CaSnN2O8 (C2/m) by MACE-MPA-0 (machine-learned potential) (remark: without LO-TO splitting) => highest Γ-point phonon frequency 1132 cm-1